| Formula | Space group | Functional | net magnetization [μB/atom] |
|---|---|---|---|
| Mg₂IrPt₂Zn | P3m1, No. 156 | DFT-r2SCAN | 0.00 |
| Ti₂MoSn | Cmcm, No. 63 | DFT-r2SCAN | 0.00 |
| Rh₂Si | Pnma, No. 62 | DFT-r2SCAN | 0.00 |
| CsTiO(BO₃) | P3, No. 143 | DFT-r2SCAN | 0.00 |
| MgGa₂Te₄ | I4̄, No. 82 | DFT-r2SCAN | 0.00 |
| KH₄ClF₄ | I4₁/a, No. 88 | r²SCAN+rVV10 | 0.00 |
| YNi₄B₄ | P4₂/n, No. 86 | DFT-r2SCAN | 0.00 |
| CaPtAl₂ | Cmcm, No. 63 | DFT-r2SCAN | 0.00 |
| wolframite-type nickel molybdate | - | r²SCAN+U | 0.00 |
| Sr₂Ge₂SeS₃ | P2₁, No. 4 | r²SCAN+rVV10 | 0.00 |
| KBr₄Cl | Cmcm, No. 63 | r²SCAN+rVV10 | 0.00 |
| LiPd5P | P4/mmm | DFT-r2SCAN | 0.00 |
| BaAsH | Cmcm, No. 63 | DFT-r2SCAN | 0.00 |
| stannous oxide | Pca2₁, No. 29 | optB86b-vdW | 0.00 |
| LiPd₂B | Amm2, No. 38 | DFT-r2SCAN | 0.00 |
| Sn₂(SO₄)F₂ | P2, No. 3 | r²SCAN+rVV10 | 0.00 |